Simulation summary

Task: estimate the PBEsol (partly with r2SCAN force constants) + T-matrix and Boltzmann transport result for Te_C in 3C-silicon carbide in F-43m, cubic (q = +1, S = 1/2, n_def = 1 × 10²⁰ cm⁻³, no scattering by free electrons or holes) (remark: the same calculation in r2SCAN missed its lab check on dopants that give free carriers; leaves out scattering by the defect's spin or reorientation).
Answer: average defect scattering rate of 2 THz phonons from mass contrast alone 1.8 ns⁻¹, average defect scattering rate of 3 THz phonons from mass contrast alone 17 ns⁻¹, average defect scattering rate of 4 THz phonons from mass contrast alone 170 ns⁻¹, average defect scattering rate of 6 THz phonons from mass contrast alone 190 ns⁻¹, average defect scattering rate of 8 THz phonons from mass contrast alone 73 ns⁻¹ and average defect scattering rate of 12 THz phonons from mass contrast alone 88 ns⁻¹

Task: estimate the r2SCAN + T-matrix and Boltzmann transport result for C_N in boron nitride (BN) in F-43m, cubic (q = -1, defect density 1×10²⁰ cm⁻³, without phonon-carrier scattering) (remark: this method missed its lab check on dopants that give free carriers).
Answer: average defect scattering rate of 3 THz phonons from mass contrast alone 0.00056 ns⁻¹, average defect scattering rate of 4 THz phonons from mass contrast alone 0.0018 ns⁻¹, average defect scattering rate of 6 THz phonons from mass contrast alone 0.0094 ns⁻¹, average defect scattering rate of 8 THz phonons from mass contrast alone 0.031 ns⁻¹, average defect scattering rate of 12 THz phonons from mass contrast alone 0.19 ns⁻¹ and average defect scattering rate of 16 THz phonons from mass contrast alone 0.91 ns⁻¹

Q: What does HSE06 (partly with r2SCAN force constants) + T-matrix and Boltzmann transport give for Fe_Ga in β-gallium oxide (Ga(oct) site, charge-neutral, spin S = 5/2, N_def = 1×10²⁶ m⁻³) (remark: the same calculation in r2SCAN missed its lab check; leaves out scattering by the defect's spin or reorientation; the change in the bonds probably reaches beyond the atoms calculated)?
A: The average defect scattering rate of 1.5 THz phonons from mass contrast alone is 0.016 ns⁻¹, the average defect scattering rate of 2 THz phonons from mass contrast alone is 0.062 ns⁻¹, the average defect scattering rate of 3 THz phonons from mass contrast alone is 0.32 ns⁻¹, the average defect scattering rate of 4 THz phonons from mass contrast alone is 2.8 ns⁻¹ and the average defect scattering rate of 6 THz phonons from mass contrast alone is 5.0 ns⁻¹.

Q: What does PBEsol (partly with r2SCAN force constants) + T-matrix and Boltzmann transport give for Er_Al in aluminum nitride (AlN) (neutral point defects, number density 1·10²⁰ cm⁻³) (remark: the same calculation in r2SCAN missed its lab check)?
A: The average defect scattering rate of 2 THz phonons from mass contrast alone is 6.7 ns⁻¹, the average defect scattering rate of 3 THz phonons from mass contrast alone is 110 ns⁻¹, the average defect scattering rate of 4 THz phonons from mass contrast alone is 470 ns⁻¹, the average defect scattering rate of 6 THz phonons from mass contrast alone is 77 ns⁻¹, the average defect scattering rate of 8 THz phonons from mass contrast alone is 65 ns⁻¹ and the average defect scattering rate of 12 THz phonons from mass contrast alone is 71 ns⁻¹.

Task: estimate the HSE06 (partly with r2SCAN force constants) + T-matrix and Boltzmann transport result for Mn on Si's site in zinc-blende GeSi in F-43m (ordered model, neutral, 3 unpaired electrons, 1e20 defects/cm³) (remark: the same calculation in r2SCAN missed its lab check; leaves out scattering by the defect's spin or reorientation; rough, as its electronic state depends on the k-points; the real, disordered material conducts heat much less well).
Answer: average defect scattering rate of 0.5 THz phonons from mass contrast alone 0.0013 ns⁻¹, average defect scattering rate of 1 THz phonons from mass contrast alone 0.023 ns⁻¹, average defect scattering rate of 1.5 THz phonons from mass contrast alone 0.14 ns⁻¹, average defect scattering rate of 2 THz phonons from mass contrast alone 0.67 ns⁻¹, average defect scattering rate of 3 THz phonons from mass contrast alone 8.2 ns⁻¹ and average defect scattering rate of 4 THz phonons from mass contrast alone 5.2 ns⁻¹

Q: What does HSE06 (partly with r2SCAN force constants) + T-matrix and Boltzmann transport give for Zn_Be in wurtzite beryllium oxide (neutral point defects, number density 1·10²⁰ cm⁻³) (remark: the same calculation in r2SCAN missed its lab check)?
A: The average defect scattering rate of 3 THz phonons from mass contrast alone is 3.0 ns⁻¹, the average defect scattering rate of 4 THz phonons from mass contrast alone is 16 ns⁻¹, the average defect scattering rate of 6 THz phonons from mass contrast alone is 340 ns⁻¹, the average defect scattering rate of 8 THz phonons from mass contrast alone is 120 ns⁻¹, the average defect scattering rate of 12 THz phonons from mass contrast alone is 52 ns⁻¹ and the average defect scattering rate of 16 THz phonons from mass contrast alone is 74 ns⁻¹.

Task: estimate the PBEsol (partly with r2SCAN force constants) + T-matrix and Boltzmann transport result for As_Ga in indium gallium zinc oxide (ZnInGaO4) in R3m, rhombohedral (ordered model, q = +2, n_def = 1×10²⁰ cm⁻³, without phonon-carrier scattering) (remark: the same calculation in r2SCAN missed its lab check on dopants that give free carriers; the real, disordered material conducts heat much less well).
Answer: average defect scattering rate of 0.5 THz phonons from mass contrast alone 3.4e-05 ns⁻¹, average defect scattering rate of 1 THz phonons from mass contrast alone 0.00054 ns⁻¹, average defect scattering rate of 1.5 THz phonons from mass contrast alone 0.0029 ns⁻¹, average defect scattering rate of 2 THz phonons from mass contrast alone 0.0091 ns⁻¹, average defect scattering rate of 3 THz phonons from mass contrast alone 0.023 ns⁻¹ and average defect scattering rate of 4 THz phonons from mass contrast alone 0.20 ns⁻¹

Task: estimate the r2SCAN + T-matrix and Boltzmann transport result for Ta_Ga in gallium nitride (GaN) (q = +2, defect density 1×10²⁰ cm⁻³, without phonon-carrier scattering) (remark: this method missed its lab check on dopants that give free carriers).
Answer: average defect scattering rate of 1 THz phonons from mass contrast alone 0.13 ns⁻¹, average defect scattering rate of 1.5 THz phonons from mass contrast alone 0.82 ns⁻¹, average defect scattering rate of 2 THz phonons from mass contrast alone 3.6 ns⁻¹, average defect scattering rate of 3 THz phonons from mass contrast alone 67 ns⁻¹, average defect scattering rate of 4 THz phonons from mass contrast alone 82 ns⁻¹ and average defect scattering rate of 6 THz phonons from mass contrast alone 32 ns⁻¹

Q: What does HSE06 (partly with r2SCAN force constants) + T-matrix and Boltzmann transport give for Ca on Zn's site in wurtzite ZnO in P63mc (neutral, 1e20 defects/cm³) (remark: the same calculation in r2SCAN missed its lab check; the longest shear waves are probably too slow)?
A: The average defect scattering rate of 0.5 THz phonons from mass contrast alone is 0.0016 ns⁻¹ and the average defect scattering rate of 1 THz phonons from mass contrast alone is 0.024 ns⁻¹.

Task: estimate the PBEsol (partly with r2SCAN force constants) + T-matrix and Boltzmann transport result for Sb_In in indium phosphide (InP) (neutral point defects, number density 1·10²⁰ cm⁻³) (remark: the same calculation in r2SCAN missed its lab check; from a small supercell, whose images affect the defect strongly; the force constants are rough).
Answer: average defect scattering rate of 0.5 THz phonons from mass contrast alone 0.00023 ns⁻¹, average defect scattering rate of 1 THz phonons from mass contrast alone 0.0059 ns⁻¹, average defect scattering rate of 1.5 THz phonons from mass contrast alone 0.098 ns⁻¹, average defect scattering rate of 2 THz phonons from mass contrast alone 0.43 ns⁻¹ and average defect scattering rate of 3 THz phonons from mass contrast alone 0.046 ns⁻¹

Q: What does HSE06 (partly with r2SCAN force constants) + T-matrix and Boltzmann transport give for Hf_Si in β-silicon nitride (neutral point defects, number density 1·10²⁰ cm⁻³) (remark: the same calculation in r2SCAN missed its lab check; this method makes the pure crystal's conductivity far too high)?
A: The average defect scattering rate of 2 THz phonons from mass contrast alone is 5.9 ns⁻¹, the average defect scattering rate of 3 THz phonons from mass contrast alone is 79 ns⁻¹, the average defect scattering rate of 4 THz phonons from mass contrast alone is 350 ns⁻¹, the average defect scattering rate of 6 THz phonons from mass contrast alone is 150 ns⁻¹, the average defect scattering rate of 8 THz phonons from mass contrast alone is 84 ns⁻¹ and the average defect scattering rate of 12 THz phonons from mass contrast alone is 71 ns⁻¹.

Q: What does PBEsol (partly with r2SCAN force constants) + T-matrix and Boltzmann transport give for Ni on Mg's site in MgO in Fm-3m (neutral, 2 unpaired electrons, 1e20 defects/cm³) (remark: the same calculation in r2SCAN missed its lab check; leaves out scattering by the defect's spin or reorientation)?
A: The average defect scattering rate of 2 THz phonons from mass contrast alone is 0.24 ns⁻¹, the average defect scattering rate of 3 THz phonons from mass contrast alone is 1.7 ns⁻¹, the average defect scattering rate of 4 THz phonons from mass contrast alone is 9.1 ns⁻¹, the average defect scattering rate of 6 THz phonons from mass contrast alone is 140 ns⁻¹, the average defect scattering rate of 8 THz phonons from mass contrast alone is 34 ns⁻¹ and the average defect scattering rate of 12 THz phonons from mass contrast alone is 17 ns⁻¹.

Task: estimate the PBEsol (partly with r2SCAN force constants) + T-matrix and Boltzmann transport result for Fe_Hf in monoclinic hafnium oxide (charge state -1, 5 unpaired electrons, free-carrier scattering neglected, defect concentration 1 × 10²⁰ cm⁻³) (remark: the same calculation in r2SCAN missed its lab check on dopants that give free carriers; leaves out scattering by the defect's spin or reorientation; the host's anharmonic force constants fit less well than usual).
Answer: average defect scattering rate of 1.5 THz phonons from mass contrast alone 0.53 ns⁻¹, average defect scattering rate of 2 THz phonons from mass contrast alone 1.7 ns⁻¹, average defect scattering rate of 3 THz phonons from mass contrast alone 9.7 ns⁻¹, average defect scattering rate of 4 THz phonons from mass contrast alone 34 ns⁻¹, average defect scattering rate of 6 THz phonons from mass contrast alone 48 ns⁻¹ and average defect scattering rate of 8 THz phonons from mass contrast alone 36 ns⁻¹

Q: What does HSE06 (partly with r2SCAN force constants) + T-matrix and Boltzmann transport give for P_As in aluminum arsenide (AlAs) (neutral point defects, number density 1·10²⁰ cm⁻³) (remark: the same calculation in r2SCAN missed its lab check)?
A: The average defect scattering rate of 0.5 THz phonons from mass contrast alone is 0.0053 ns⁻¹, the average defect scattering rate of 1 THz phonons from mass contrast alone is 0.089 ns⁻¹, the average defect scattering rate of 1.5 THz phonons from mass contrast alone is 0.48 ns⁻¹, the average defect scattering rate of 2 THz phonons from mass contrast alone is 1.8 ns⁻¹, the average defect scattering rate of 3 THz phonons from mass contrast alone is 15 ns⁻¹ and the average defect scattering rate of 4 THz phonons from mass contrast alone is 41 ns⁻¹.

Q: What does r2SCAN + T-matrix and Boltzmann transport give for P_Al in α-alumina in R-3c, rhombohedral (q = +2, defect density 1×10²⁰ cm⁻³, without phonon-carrier scattering) (remark: this method missed its lab check on dopants that give free carriers)?
A: The average defect scattering rate of 2 THz phonons from mass contrast alone is 0.0016 ns⁻¹, the average defect scattering rate of 3 THz phonons from mass contrast alone is 0.0088 ns⁻¹, the average defect scattering rate of 4 THz phonons from mass contrast alone is 0.032 ns⁻¹, the average defect scattering rate of 6 THz phonons from mass contrast alone is 0.28 ns⁻¹, the average defect scattering rate of 8 THz phonons from mass contrast alone is 1.7 ns⁻¹ and the average defect scattering rate of 12 THz phonons from mass contrast alone is 2.3 ns⁻¹.

Task: estimate the r2SCAN + T-matrix and Boltzmann transport result for Co_Ga in gallium arsenide (GaAs) (charge state -1, 3 unpaired electrons, free-carrier scattering neglected, defect concentration 1 × 10²⁰ cm⁻³) (remark: this method missed its lab check on dopants that give free carriers; leaves out scattering by the defect's spin or reorientation; the change in the bonds probably reaches beyond the atoms calculated).
Answer: average defect scattering rate of 0.5 THz phonons from mass contrast alone 0.00026 ns⁻¹, average defect scattering rate of 1 THz phonons from mass contrast alone 0.0051 ns⁻¹, average defect scattering rate of 1.5 THz phonons from mass contrast alone 0.039 ns⁻¹, average defect scattering rate of 2 THz phonons from mass contrast alone 0.30 ns⁻¹, average defect scattering rate of 3 THz phonons from mass contrast alone 1.2 ns⁻¹ and average defect scattering rate of 4 THz phonons from mass contrast alone 0.19 ns⁻¹

Q: What does r2SCAN + T-matrix and Boltzmann transport give for F_As in cubic boron arsenide (q = -1, spin 1/2, with off-center relaxation of F, defects at 1×10²⁶ m⁻³, phonon-electron scattering omitted) (remark: this method missed its lab check on dopants that give free carriers; leaves out scattering by the defect's spin or reorientation)?
A: The average defect scattering rate of 1.5 THz phonons from mass contrast alone is 0.12 ns⁻¹, the average defect scattering rate of 2 THz phonons from mass contrast alone is 0.36 ns⁻¹, the average defect scattering rate of 3 THz phonons from mass contrast alone is 1.8 ns⁻¹, the average defect scattering rate of 4 THz phonons from mass contrast alone is 6.1 ns⁻¹, the average defect scattering rate of 6 THz phonons from mass contrast alone is 36 ns⁻¹ and the average defect scattering rate of 8 THz phonons from mass contrast alone is 58 ns⁻¹.

Task: estimate the HSE06 (partly with r2SCAN force constants) + T-matrix and Boltzmann transport result for O on Ge's site in diamond-cubic Ge in Fd-3m (charge -1, 1 unpaired electron, O relaxed off the site, like an interstitial beside a vacancy, no free-carrier scattering, 1e20 defects/cm³) (remark: the same calculation in r2SCAN missed its lab check on dopants that give free carriers; leaves out scattering by the defect's spin or reorientation; from a small supercell, whose images affect the defect strongly; rough, as an atom is too loosely held to be harmonic).
Answer: average defect scattering rate of 0.5 THz phonons from mass contrast alone 0.0062 ns⁻¹, average defect scattering rate of 1 THz phonons from mass contrast alone 0.10 ns⁻¹, average defect scattering rate of 1.5 THz phonons from mass contrast alone 0.57 ns⁻¹, average defect scattering rate of 2 THz phonons from mass contrast alone 3.3 ns⁻¹, average defect scattering rate of 3 THz phonons from mass contrast alone 23 ns⁻¹ and average defect scattering rate of 4 THz phonons from mass contrast alone 40 ns⁻¹

Task: estimate the r2SCAN + T-matrix and Boltzmann transport result for Mo_B in zinc-blende boron phosphide (q = -1, defect density 1×10²⁰ cm⁻³, without phonon-carrier scattering) (remark: this method missed its lab check on dopants that give free carriers).
Answer: average defect scattering rate of 1.5 THz phonons from mass contrast alone 0.30 ns⁻¹, average defect scattering rate of 2 THz phonons from mass contrast alone 1.1 ns⁻¹, average defect scattering rate of 3 THz phonons from mass contrast alone 9.5 ns⁻¹, average defect scattering rate of 4 THz phonons from mass contrast alone 84 ns⁻¹, average defect scattering rate of 6 THz phonons from mass contrast alone 180 ns⁻¹ and average defect scattering rate of 8 THz phonons from mass contrast alone 80 ns⁻¹

Q: What does r2SCAN + T-matrix and Boltzmann transport give for Ga on C's site in C in Fd-3m (charge -1, no free-carrier scattering, 1e20 defects/cm³) (remark: this method missed its lab check on dopants that give free carriers)?
A: The average defect scattering rate of 4 THz phonons from mass contrast alone is 1.3 ns⁻¹, the average defect scattering rate of 6 THz phonons from mass contrast alone is 11 ns⁻¹, the average defect scattering rate of 8 THz phonons from mass contrast alone is 100 ns⁻¹, the average defect scattering rate of 12 THz phonons from mass contrast alone is 260 ns⁻¹, the average defect scattering rate of 16 THz phonons from mass contrast alone is 76 ns⁻¹ and the average defect scattering rate of 24 THz phonons from mass contrast alone is 75 ns⁻¹.